Crystal	Case	Functional	Remark	Result
amorphous HfO2 with 6.7 OH per nm²	reaction O-H* + Ti(NMe2)4 → O-Ti(NMe2)3* + HNMe2 (Ti(NMe2)4 = tetrakis(dimethylamido)titanium), 1.19 nm² cell, gas at 10 Pa	transition-state theory on rev-vdW-DF2//r²SCAN+rVV10	this method missed its lab check on sticking probabilities; includes a rearrangement of the surface; one patch of a glass that a learned potential made; other bonds change too	log10 of the net rate per site in s⁻¹ at 150 °C, for this reaction in the absence of competing ones 4.2; log10 of the net rate per site in s⁻¹ at 250 °C, for this reaction in the absence of competing ones 4.2; log10 of the net rate per site in s⁻¹ at 350 °C, for this reaction in the absence of competing ones 3.9; log10 of the net rate per site in s⁻¹ at 450 °C, for this reaction in the absence of competing ones 2.9
clean Cu(111) surface	reaction CHO2* + H2 → HCOOH + H* at a full inhibitor layer of HCOOH (bound by HCOOH → CHO2* + ½ H2; 6.7 per nm²), 1.48 nm² surface unit cell, gas-phase pressure of 10 Pa	transition-state theory on r²SCAN+rVV10	this method missed its lab check on layers' densities and losses	log10 of the net rate per site in s⁻¹ at 150 °C, for this reaction in the absence of competing ones -2.7; log10 of the net rate per site in s⁻¹ at 250 °C, for this reaction in the absence of competing ones -1.6; log10 of the net rate per site in s⁻¹ at 350 °C, for this reaction in the absence of competing ones -0.8; log10 of the net rate per site in s⁻¹ at 450 °C, for this reaction in the absence of competing ones -0.3
methylated a-SiO2 (SiOCH model) with 2.8 Si-CH3 and 1.4 OH per nm²	reaction O-[C3H9Si]* + AlEt3 → O-AlEt2* + [C3H9Si]Et (AlEt3 = triethylaluminium) at a full inhibitor layer of (dimethylamino)trimethylsilane (bound by SiMe3(NMe2) + H* → SiC3H9* + C2H7N; 0.7 per nm²), 1.45 nm² surface unit cell, gas-phase pressure of 10 Pa	transition-state theory on optB88-vdW//r²SCAN+rVV10	not checked against measurements; one patch of a glass that a learned potential made; the slab may have a lower form; with estimated vibrations	log10 of the net rate per site in s⁻¹ at 150 °C, for this reaction in the absence of competing ones -13.6; log10 of the net rate per site in s⁻¹ at 250 °C, for this reaction in the absence of competing ones -11.8; log10 of the net rate per site in s⁻¹ at 350 °C, for this reaction in the absence of competing ones -10.6
a-Si3N4 slab terminated by NH2 (4.3 nm⁻²) and NH (4.3 nm⁻²)	reaction Mo(CO)6 → Mo(CO)5* + CO at a full inhibitor layer of benzotriazole (bound by benzotriazole + NH2* → C6H4N3* + NH3; 3.4 per nm²), 1.16 nm² surface unit cell, gas-phase pressure of 10 Pa	transition-state theory on ωB97M-V//r²SCAN+rVV10	not checked against measurements; a higher saddle may lie on the way; from a constrained structure, not a true saddle; its edge-sharing tetrahedra may be unusually reactive; one patch of a glass that a learned potential made; the constraint may raise the top; the slab has a lower form; with estimated vibrations	log10 of the net rate per site in s⁻¹ at 150 °C, for this reaction in the absence of competing ones -29.6; log10 of the net rate per site in s⁻¹ at 250 °C, for this reaction in the absence of competing ones -24.0; log10 of the net rate per site in s⁻¹ at 350 °C, for this reaction in the absence of competing ones -20.2
clean Ru(0001) surface	reaction MoO2Br2 → MoO2Br* + Br*, 1.01 nm² surface unit cell, gas-phase pressure of 10 Pa	transition-state theory on rev-vdW-DF2//r²SCAN+rVV10	this method missed its lab check on sticking probabilities; an upper limit; no saddle was found; the adsorbed molecule has a nearly broken bond	log10 of the net rate per site in s⁻¹ at 150 °C, for this reaction in the absence of competing ones 4.2; log10 of the net rate per site in s⁻¹ at 250 °C, for this reaction in the absence of competing ones 4.1; log10 of the net rate per site in s⁻¹ at 350 °C, for this reaction in the absence of competing ones 4.1; log10 of the net rate per site in s⁻¹ at 450 °C, for this reaction in the absence of competing ones 4.1
clean TiN(100)	reaction Mo(PhEt)2 → Mo(PhEt)* + PhEt* (Mo(PhEt)2 = bis(ethylbenzene)molybdenum) at a full inhibitor layer of ethanol (bound by EtOH → C2H5O* + ½ H2; 6.7 per nm²), less one molecule per cell,, 1.78 nm² surface unit cell, gas-phase pressure of 10 Pa	transition-state theory on rev-vdW-DF2//r²SCAN+rVV10	not checked against measurements; a by-product's leaving isn't counted; from a constrained structure, not a true saddle; with estimated vibrations	log10 of the net rate per site in s⁻¹ at 150 °C, for this reaction in the absence of competing ones -35.8; log10 of the net rate per site in s⁻¹ at 250 °C, for this reaction in the absence of competing ones -29.3; log10 of the net rate per site in s⁻¹ at 350 °C, for this reaction in the absence of competing ones -24.9
a-MoO3 surface (4.1 OH nm⁻²) representing the native oxide of molybdenum	reaction O-[C6H11]* + HfCl4 → O-HfCl3* + [C6H11]Cl at a full inhibitor layer of 3-hexyne (bound by hexyne + H* → C6H11*; 2.7 per nm²), less one molecule per cell,, 1.46 nm² surface unit cell, gas-phase pressure of 10 Pa	transition-state theory on r²SCAN+rVV10	not checked against measurements; a structure isn't fully relaxed; from a constrained structure, not a true saddle; one patch of a glass that a learned potential made; with estimated vibrations	log10 of the net rate per site in s⁻¹ at 150 °C, for this reaction in the absence of competing ones -11.6; log10 of the net rate per site in s⁻¹ at 250 °C, for this reaction in the absence of competing ones -9.5; log10 of the net rate per site in s⁻¹ at 350 °C, for this reaction in the absence of competing ones -8.1
amorphous Al2O3 surface with an OH density of 7.2 nm⁻²	reaction phenol → OPh* + H* (by O-H scission), 1.11 nm² surface unit cell, gas-phase pressure of 10 Pa	transition-state theory on HSE06-D3(BJ)//r²SCAN+rVV10	r2SCAN+rVV10 missed its lab check on sticking probabilities; a lower path may exist; includes a surface proton's move; one patch of a glass that a learned potential made; the product can fall back, so it assumes a further step that takes 1 s; the slab has a lower form; with estimated vibrations	log10 of the net rate per site in s⁻¹ at 150 °C, for this reaction in the absence of competing ones -2.7; log10 of the net rate per site in s⁻¹ at 250 °C, for this reaction in the absence of competing ones -3.1; log10 of the net rate per site in s⁻¹ at 350 °C, for this reaction in the absence of competing ones -4.9; log10 of the net rate per site in s⁻¹ at 450 °C, for this reaction in the absence of competing ones -6.2
amorphous TiO2 surface with an OH density of 4.1 nm⁻²	reaction O-H* + Hf(OiPr)4 → O-Hf(OiPr)3* + iPrOH (Hf(OiPr)4 = tetraisopropoxohafnium), 1.46 nm² surface unit cell, gas-phase pressure of 10 Pa	transition-state theory on ωB97M-V//r²SCAN+rVV10	r2SCAN+rVV10 missed its lab check on sticking probabilities; includes a surface proton's move; no saddle was found; one patch of a glass that a learned potential made; the path is probably at a poor site	log10 of the net rate per site in s⁻¹ at 150 °C, for this reaction in the absence of competing ones 1.2; log10 of the net rate per site in s⁻¹ at 250 °C, for this reaction in the absence of competing ones 4.0; log10 of the net rate per site in s⁻¹ at 350 °C, for this reaction in the absence of competing ones 4.0; log10 of the net rate per site in s⁻¹ at 450 °C, for this reaction in the absence of competing ones 4.0
clean W(110) surface	reaction C6H9* + H2O → hexyne + OH* at a full inhibitor layer of 3-hexyne (bound by hexyne → C6H9* + ½ H2; 3.4 per nm²), 1.48 nm² surface unit cell, gas-phase pressure of 10 Pa	transition-state theory on r²SCAN+rVV10	this method missed its lab check on layers' densities and losses; the loss may only thin the layer	log10 of the net rate per site in s⁻¹ at 150 °C, for this reaction in the absence of competing ones -21.1; log10 of the net rate per site in s⁻¹ at 250 °C, for this reaction in the absence of competing ones -15.1; log10 of the net rate per site in s⁻¹ at 350 °C, for this reaction in the absence of competing ones -11.4; log10 of the net rate per site in s⁻¹ at 450 °C, for this reaction in the absence of competing ones -8.8
clean Mo(110) surface	reaction MoCp2H2 → MoH(C5H5)2* + H* (MoCp2H2 = bis(cyclopentadienyl)dihydridomolybdenum) at a full inhibitor layer of acetic acid (bound by AcOH → C2H3O* + O* + ½ H2; 3.9 per nm²), 1.54 nm² surface unit cell, gas-phase pressure of 10 Pa	transition-state theory on r²SCAN+rVV10	not checked against measurements; a higher saddle may lie on the way; a spectator ligand has slipped on or left its metal; assumes that the H is carried off; with estimated vibrations	log10 of the net rate per site in s⁻¹ at 150 °C, for this reaction in the absence of competing ones 1.2; log10 of the net rate per site in s⁻¹ at 250 °C, for this reaction in the absence of competing ones 0.7; log10 of the net rate per site in s⁻¹ at 350 °C, for this reaction in the absence of competing ones 0.4
bare Co(0001)	reaction MoO2Cl2 → MoOCl2* + O* at a full inhibitor layer of ethanol (bound by EtOH → C2H5O* + ½ H2; 5.4 per nm²), less one molecule per cell,, 1.47 nm² cell, gas at 10 Pa	transition-state theory on rev-vdW-DF2//r²SCAN+rVV10	not checked against measurements; its electronic state is in doubt; no saddle was found; the product can fall back, so it assumes a further step that takes 1 s; the products lie above the transition state; the reference layer relaxed to a lower form; with estimated vibrations	log10 of the net rate per site in s⁻¹ at 250 °C, for this reaction in the absence of competing ones -11.5; log10 of the net rate per site in s⁻¹ at 400 °C, for this reaction in the absence of competing ones -9.1; log10 of the net rate per site in s⁻¹ at 550 °C, for this reaction in the absence of competing ones -9.5
hydroxylated monoclinic ZrO2(-111), with 4.5 bridging OH per nm²	reaction O-H* + Ru(tmm)(CO)3 → O-Ru(CO)3(tmm·H)* (Ru(tmm)(CO)3 = tricarbonyl(trimethylenemethane)ruthenium) at a full inhibitor layer of aniline (bound by aniline + OH* → C6H6N* + H2O; 2.3 per nm²), 1.33 nm² cell, gas at 10 Pa	transition-state theory on optB88-vdW//r²SCAN+rVV10	not checked against measurements; from a constrained structure, not a true saddle; the product can fall back, so it assumes a further step that takes 1 s; the true top may be higher; with estimated vibrations	log10 of the net rate per site in s⁻¹ at 150 °C, for this reaction in the absence of competing ones -13.2; log10 of the net rate per site in s⁻¹ at 250 °C, for this reaction in the absence of competing ones -13.3; log10 of the net rate per site in s⁻¹ at 350 °C, for this reaction in the absence of competing ones -13.3
amorphous Ta2O5 surface with an OH density of 4.7 nm⁻²	reaction [C6H6N]* + Ru(tmm)(CO)3 → [C6H6N]Ru(tmm)(CO)2* + CO (Ru(tmm)(CO)3 = tricarbonyl(trimethylenemethane)ruthenium) at a full inhibitor layer of aniline (bound by aniline + OH* → C6H6N* + H2O; 3.9 per nm²), less one molecule per cell,, 1.27 nm² surface unit cell, gas-phase pressure of 10 Pa	transition-state theory on optB88-vdW//r²SCAN+rVV10	not checked against measurements; from a constrained structure, not a true saddle; one patch of a glass that a learned potential made; the slab has a lower form; with estimated vibrations	log10 of the net rate per site in s⁻¹ at 150 °C, for this reaction in the absence of competing ones -20.6; log10 of the net rate per site in s⁻¹ at 250 °C, for this reaction in the absence of competing ones -17.0; log10 of the net rate per site in s⁻¹ at 350 °C, for this reaction in the absence of competing ones -14.4